We ran B2GP-PLYP-D3(BJ)//ωB97X-D3(BJ) on the gas-phase dissociation CrO2(NH2)2 → CrO2(NH2) + NH2 (remark: not checked against measurements; the double hybrid and the other functionals disagree; a structure keeps a stray imaginary mode; spin-contaminated) and found that its 0 K bond dissociation energy is 4.91 eV. We ran HSE06 on N-vacancy defect near the interface between Si4O5N2 and Si(001) (3.4 Å from interface 1 in a-Si4O5N2, coordinated by 3 Si) (remark: one site in one model; shallow levels aren't counted; the defect moves or rebonds away from this site; includes a wider rearrangement of the stack) and found that its equilibrium trap charge state with EF at Ev of Si is 1 e and its equilibrium charge state at EF = EC in Si is -1 e. We ran detailed balance with unit sticking on rev-vdW-DF2 on the ScCl3 adsorbate on the Al/Sc-terminated Al3Sc(111) facet (remark: this method missed its lab check on binding energies) and found that its log10 k_des(200 °C) in s⁻¹ is -13.3, its log10 k_des(300 °C) in s⁻¹ is -8.0 and its log10 k_des(400 °C) in s⁻¹ is -4.3. When the reaction [C5H7O2]* + Ru(cymene)(chd) → [C5H7O2]Ru(cymene)* + chd (Ru(cymene)(chd) = (1,3-cyclohexadiene)(p-cymene)ruthenium) at a full inhibitor layer of acetylacetone (enol) (bound by Hacac + NH2* → C5H7O2* + NH3; 3.4 per nm²) on amorphous Si3N4 with 4.3 NH2 and 4.3 NH per nm² (1.16 nm² cell, gas at 10 Pa) is calculated with transition-state theory on optB88-vdW//r2SCAN+rVV10 (remark: not checked against measurements; its edge-sharing tetrahedra may be unusually reactive; no saddle was found; one patch of a glass that a learned potential made; the products lie above the transition state; the slab has a lower form; with estimated vibrations), the log10(r_net / s⁻¹) per site at 150 °C, competing reactions neglected is -21.9, the log10(r_net / s⁻¹) per site at 250 °C, competing reactions neglected is -17.8 and the log10(r_net / s⁻¹) per site at 350 °C, competing reactions neglected is -14.9. We ran PBEsol + Landauer transport on the Al-rich antiphase boundary on (1 1 1) with displacement vector 1/2[1 0 0] in fluorite PtAl2 (remark: the same calculation in r2SCAN missed its lab check on pure metals' clean boundaries) and found that its specific resistance (resistance × area) is 0.567 fΩ m², its 1 − T̄ (T̄ = mean electron transmission probability) is 34.5 % and its Landauer conductance per unit area is 0.6084 ×10¹⁵ S/m². When Sb on Al's site in α-Al2O3 (R-3c) (neutral, 1e20 defects/cm³, averaged over directions) is calculated with PBEsol (partly with r2SCAN force constants) + T-matrix and Boltzmann transport (remark: the same calculation in r2SCAN missed its lab check; may not be converged in the phonon mesh), the lattice thermal conductivity (T = 300 K, boundary mean free path Λb = 20 nm) is 10.1 W/m·K, the lattice thermal conductivity (T = 300 K, boundary mean free path Λb = 100 nm) is 15.0 W/m·K and the lattice thermal conductivity (T = 300 K, boundary mean free path Λb = 1000 nm) is 20.8 W/m·K. When the ligand transfer O* + Htfac → O-H* + tfac* (tfac = trifluoroacetylacetonate), which hands tfac to a top In atom (originally bonded to 5 O) on bare bixbyite-type In2O3(111) (1.78 nm² surface cell) is calculated with r2SCAN+rVV10, the zero-point energy correction to the pre-reaction adsorption energy is 0 eV and the zero-point vibrational energy correction to the reaction energy, separated reactants to product is 0.01 eV. We ran LAK on r2SCAN geometries on an O atom (bonded to 1 In, 1 Ga and 1 Zn; 2.69 Å from the defect) at an O vacancy (charge 0; the missing O was bonded to 1 Ga and 2 Zn; nearest metals Ga at 1.4 Å, Zn at 1.8 Å, Zn at 1.9 Å, Ga at 2.9 Å and Ga at 3.0 Å) in amorphous InGaZnO4 quenched at 3 K/ps (remark: such values missed their lab check; a learned potential made the glass) and found that its NQCC C_Q for ¹⁷O is 4.77 MHz. We ran ωB97M-V//ωB97X-D3(BJ) on gaseous B(NMe2)2 (name: bis(dimethylamido)boron) (remark: not checked against measurements; the ion is at best metastable) and found that its adiabatic EA is -0.01 eV and its negative-ion vertical detachment energy is 0.29 eV. We ran RPBE//rev-vdW-DF2 on the reaction Mo((CH3)3CN)2(N(CH3)2)2* → Mo((CH3)3CN)2(N(CH3)2)* + N(CH3)2* on Mo(110) precovered with 1.1 (CH3)3CN per nm² (surface cell area 1.75 nm²) (remark: the barrier may be far too high, as the top wasn't joined to the reactant; no saddle, as the path falls straight to the products) and found that its top of the proposed energy profile, with the gas-phase reactant as the zero of energy is 0.75 eV. We ran HSE06 on an O vacancy near the interface of amorphous La2O3 on amorphous HfO2 (3.5 Å into the amorphous La2O3 from interface 2, at a site bonded to 4 La, Fermi level at the VBM of amorphous La2O3, against O2 molecules) (remark: one site in one model; not checked against measurements) and found that its defect formation energy E_f for q = +1 is 2.40 eV. When W2As3 (#12) (r2SCAN-relaxed structure, b < c < a) is calculated with HSE06 + Boltzmann transport with a constant relaxation time (remark: the same calculation in r2SCAN missed its lab check on Hall coefficients for a constant mean free path; a component's sign depends on the scattering that is assumed), the orientationally averaged weak-field ordinary Hall coefficient at 295 K is 1.80 ×10⁻¹⁰ m³/C. We ran r2SCAN ΔSCF on r2SCAN+rVV10 geometries on a surface Al atom (bonded to 3 N, and to N of the adsorbate; level with the adsorbate-free surface's top heavy atom) beside intact adsorbed NH3 on clean (10-10)-oriented AlN surface (adsorption density 1.08 nm⁻²) (remark: its lab check passed, but had no case like this; its calibration, in a metal, may not carry over) and found that its Al 2p3/2 binding energy (referenced to the vacuum level of the adsorbate-free surface, calibrated to one measured line) is 77.94 eV. We ran HSE06 ΔSCF on r2SCAN+rVV10 geometries on a C atom (in C6H18N3Sn; bonded to 3 H and N; C-N 1.48 Å; one of 5 alike) of the adsorbed product of the step O-H* + Sn(NMe2)4 → O-Sn(NMe2)3* + HNMe2 on hydroxylated monoclinic HfO2(001), with 7.6 bridging OH per nm² (coverage 0.95 per nm²) (remark: its lab check passed, but had no case like this; the product may have lower forms) and found that its C 1s binding energy (referenced to the vacuum level of the adsorbate-free surface, calibrated to one measured line) is 290.20 eV. We ran LDA on r2SCAN+rVV10 geometries on a free-standing (001) slab of monoclinic (P21/c) ZrO2 with 6 cation layers (1 substitutional (NH)_O per 27 Å² of each surface) (remark: not checked against measurements; sensitive to the arrangement of H) and found that its absolute vacuum-level difference between the two surfaces is 0.00 eV. When silicon carbide (#186) (4H, relaxed (pure) shear in the (10-10)[0001] system) is calculated with r2SCAN, the strain perpendicular to the slip plane at a shear strain of 21% is -1.3 %, the strain perpendicular to the slip plane at a shear strain of 24.5% is -1.7 %, the strain perpendicular to the slip plane at a shear strain of 28% is -2.0 % and the strain perpendicular to the slip plane at a shear strain of 29.8% is -2.0 %. When the reaction Al(C2H5)* + H* → Al* + C2H6* on Al-terminated θ-CuAl2(001) is calculated with optB88-vdW//rev-vdW-DF2 (remark: this method puts whole depositions too far uphill), the reaction energy for separately adsorbed reactants and products is -0.43 eV. We ran HSE06 (relaxed in HSE06) + transition-state theory with r2SCAN prefactors on interstitial H in amorphous In-Zn oxide (In:Zn = 1:1) (162-atom sample no. 3) (remark: a learned potential made the glass; the activation energy is too high, to judge by measurements) and found that its log10(D [cm²/s]) (q = +1, T = 100 °C) is -15.2, its log10(D [cm²/s]) (q = +1, T = 200 °C) is -12.2, its log10(D [cm²/s]) (q = +1, T = 300 °C) is -10.3 and its log10(D [cm²/s]) (q = +1, T = 400 °C) is -9.0. When the reaction EtCpH* → (EtCp)* + H* on Ni/Si-terminated NiSi(010) (axes b < a < c) (EtCpH: 1-ethylcyclopentadiene) is calculated with rev-vdW-DF2 (remark: this method missed its lab check), the Ea from the adsorbed reactant is 0.98 eV and the transition-state energy relative to the gas-phase reactant is -1.46 eV. When GaN:Sc (25 cat%), layered hexagonal structure with the layers fixed flat (0% biaxial strain relative to the wurtzite phase's (0001) plane, one Ga36Sc12N48 SQS cell) is calculated with HSE06 on r2SCAN+rVV10 geometries (remark: not checked against measurements), the valence-band maximum (VBM) position vs. that of the WZ film, with energies lined up at the anions is 0.72 eV and the E_CBM − E_CBM(wurtzite film), aligned at the anions is 0.28 eV. When silicon dangling bond with two Si neighbors and one O neighbor, near the interface of a HfO2/SiO2 bilayer on Si(001) (0.5 Å into the Si from interface 4, the lower (001) face of Si against SiO2, total charge 0, reaction: Si-H + NH3 → Si-NH2 + H2) is calculated with HSE06 (remark: one path at one site in one model; the products have a lower arrangement; not checked against measurements), the activation energy of the reverse reaction is 1.02 eV. When gaseous AlBr2I (10 Pa mixed with 100 Pa of N2) is calculated with unimolecular rate theory on r2SCAN-D4//PBE0-D3(BJ) (remark: the same calculation in ωB97M-V missed its lab check on main-group rates), the upper bound on the total one-step unimolecular decomposition rate constant, as log10(k/s⁻¹), at 100 °C is -30.2, the upper bound on the total one-step unimolecular decomposition rate constant, as log10(k/s⁻¹), at 200 °C is -21.2, the upper bound on the total one-step unimolecular decomposition rate constant, as log10(k/s⁻¹), at 300 °C is -15.5 and the upper bound on the total one-step unimolecular decomposition rate constant, as log10(k/s⁻¹), at 400 °C is -11.5. When an ordered monolayer of the phosphonic acid C12H27O3P (R-PO(OH)2 → RPO3* + H2, R = dodecyl) on bare Cu(100) is calculated with rev-vdW-DF2 (remark: this kind of calculation missed its lab check), the most stable coverage by energy per molecule (among 3.94, 4.51 and 5.26) is 3.94 molecules/nm². When the second intermediate in the aqueous cleavage of the Si-O bond of SiF3-OB(OH)3⁻ (a cluster model of borosilicate glass) by HF (3 further explicit waters, etchant at 1 mol/L, associative path; at this point: adduct) is calculated with ωB97M-V/SMD//B3LYP-D4, the Si-O WBO (bond to leaving group) is 0.60, the intrinsic atomic orbital (IAO) charge on the Si center is 2.07 e and the IAO charge q(O) of the leaving atom is -0.77 e. We ran HSE06 on r2SCAN geometries on an O atom (bonded to 2 In and 1 Ga; 3.21 Å from the defect) at an O vacancy holding one H (charge +1; as H on metal; the missing O was bonded to 3 In and 1 Zn; nearest metals Zn at 2.0 Å, In at 2.2 Å, In at 2.5 Å, In at 2.5 Å and In at 3.6 Å) in a-InGaZnO (In:Ga:Zn = 3:1:2) (remark: such values missed their lab check; a learned potential made the glass) and found that its NQCC C_Q for ¹⁷O is 5.62 MHz. We ran rev-vdW-DF2//r2SCAN+rVV10 on the reaction In(acac)* + 2 F* → In vacancy + InF2(acac)(g) at a top In atom (originally bonded to 6 F) on (01-12)-oriented InF3 surface (1.17 nm² surface cell) (remark: not checked against measurements) and found that its E_des of the etch product is 3.82 eV. When CH3C adsorbed on Al-terminated RuAl(100) is calculated with rev-vdW-DF2, the nearest surface Al distance from adsorbate C is 1.96 Å, the nearest surface Ru distance from adsorbate C is 2.50 Å, the intramolecular C–C bond length of the adsorbed species is 1.51 Å and the longest C-H bond length in the adsorbate is 1.12 Å. We ran optB88-vdW//rev-vdW-DF2 on CH3C(CH)NCH adspecies on the Si termination of CoSi2(111) (remark: the same calculation in rev-vdW-DF2 missed its lab check) and found that its ΔE_form with CH4, NH3 and H2 gases as the energy reference is 4.37 eV. When gas-phase CO⁺ formation via e⁻ + Ni(CO)2(NH3) → Ni(CO)(NH3) + CO⁺ + 2e⁻ is calculated with PBE0-D3(BJ)//ωB97X-D3(BJ) (remark: not checked against measurements), the reaction threshold energy from thermochemistry at 0 K is 15.19 eV. We ran a mean-field microkinetic model on rev-vdW-DF2 (worse than guessing on published processes) on thermal ALD of Rh on Rh(111) from Rh(acac)(cod), then H2O (doses: 10 Pa for 2 s then 100 Pa for 10 s, with 5 s purges, acac: acetylacetonate, cod: 1,5-cyclooctadiene) (remark: this model missed its lab check; the model has no sink for the precursor's carbon, so any that stays limits growth; self-limited growth) and found that its net Rh gain per ALD cycle at a substrate temperature of 400 °C is 1.7 atoms/nm². When the reaction O-H* + O-SiMe2(NMe2)* → (O)2SiMe2* + HNMe2 (later ligand exchange; following O-H* + SiMe2(NMe2)2 → O-SiMe2(NMe2)* + HNMe2; the grafted Si is bonded to one O of the surface) on amorphous SiO2 surface bearing 4.1 OH groups per nm² (1.45 nm² surface cell) is calculated with r2SCAN+rVV10 (remark: one patch of a glass that a learned potential made), the product-state bond length of the newly formed Si–O bond is 1.68 Å. We ran transition-state theory on r2SCAN+rVV10 (no better than guessing on published processes) on the initial uptake of isopropoxodimethylaluminium after the inhibitor bis(dimethylamino)dimethylsilane (100 Pa; a layer with a one-molecule gap in each cell wherever it stays) on bare W(110) as against amorphous SiO2 with 4.1 × 10¹⁴ OH/cm² (gas-phase precursor at a pressure of 10 Pa) (remark: this method missed its lab check on sticking probabilities; first steps on ideal surfaces, not a film's selectivity; one patch of a glass that a learned potential made; the reference surface relaxed to a lower form; the slab has a lower form; this approach missed its lab check on selectivity; uptake on SiO2 may be too high; uptake on W(110) may be too high) and found that its decadic logarithm of the uptake rate ratio r(W(110))/r(SiO2) at 150 °C is 0.1, its decadic logarithm of the uptake rate ratio r(W(110))/r(SiO2) at 250 °C is 0.3 and its decadic logarithm of the uptake rate ratio r(W(110))/r(SiO2) at 350 °C is 0.7.